Computed values

We ran WC on Sn substituting for Ga (next to 2 Al and 3 Ga) in LaGa6Al in P4/mmm (1 in 24) and found that its N(E) within ~0.4 eV of EF is 0.352 states/eV per atom.
When a (100) slab of SrNbO3 in I4/mcm (5.7-Å-thick slab) is calculated with PBEsol+DMFT, the max. long-lived d moment (PM state) is 0.476 Bohr magnetons, the largest equal-time local magnetic moment of any d shell is 1.509 Bohr magnetons and the ratio of the quasiparticle effective mass to the band mass is 1.513.
We ran GGA-PBEsol on V4AlC2P in P-6m2 and found that its ΔEf is -0.70 eV per atom.
When Cs3Rb2AuBi2 in R-3m is calculated with HISS, the calculated minimum direct band gap is 1.480 eV.
We ran vdW-DF2 on a (100)-oriented film of Hf2IrSi2 (around 8 Å in thickness, indices relative to the ordered structure's axes, outermost Ir exchanged for Ru) and found that its E_vac − EF is 4.64 eV.
When a neutral vacancy on the hafnium sublattice (site 1 of 2) in Hf4Ta2Al3C3 in C2/c (periodic cell with 24 atoms) is calculated with r²SCAN, the N(E) within ~0.4 eV of EF is 0.387 states/eV per atom.
When lutetium incorporated on the yttrium sublattice (site 2 of 4) in Y4CuSn8 in Pmm2 (1 in every 8 substituted) is calculated with HSE, the substitution energy E_sub is 0.41 eV.
We ran DFT-LDA on InAl2As2Sb in I-4m2 and found that its calculated minimum direct band gap is 0.579 eV.
When cadmium incorporated on the niobium sublattice in L12 NbRu3 (1 in every 8 substituted) is calculated with GGA-PBEsol (remark: doubtful), the substitution energy E_sub is 2.86 eV.
We ran SevenNet-0 (machine-learned potential) on CaBi2F8 in I4/mmm and found that its atomic volume is 16.2 Å³/atom.
When B substituting for C in TiNb4C4 in I4/m (1 in 16) is calculated with GGA-PBEsol, the substitution energy E_sub is 0.29 eV.
When a (0001) slab of Te-I (4.0-Å-thick slab) is calculated with HSEsol (remark: doubtful), the E_vac − EF is 4.29 eV. When Te (hexagonal, P3121) is measured, the work function is 4.95 eV.